First-principles data

At the r2SCAN+rVV10 level, the etch step (*CH2)SiF3 + HCl(g) → *CH3 + SiClF3(g) (HCl breaking the last Si-C back bond) on hydroxylated α-cristobalite SiO2(101) (4.9 OH/nm², single silanols) (in-plane cell area of 1.63 nm²) (remark: charges from the smooth valence density) shows a Bader charge of the reacting C atom at the transition state of -1.41 e, a Bader charge of the reacting Si atom at the transition state of 3.17 e, a Bader charge of the reacting Cl atom at the transition state of -0.65 e and a Bader charge of the reacting H atom at the transition state of 0.30 e.